Formula & Space group & System & Theory & Result \\
\hline
BiSbSe₂Te & #160 & - & PBE+D3(BJ) & second-order elastic constant C13 26.26 GPa; second-order elastic constant C33 47.83 GPa; second-order elastic constant C44 33.09 GPa; Voigt-Reuss-Hill Poisson ratio ν_VRH 0.243 \\
ZrTiSi₄(110) & #22 & 6.4-Å-thick slab & GGA-PBE & work function 4.0 eV \\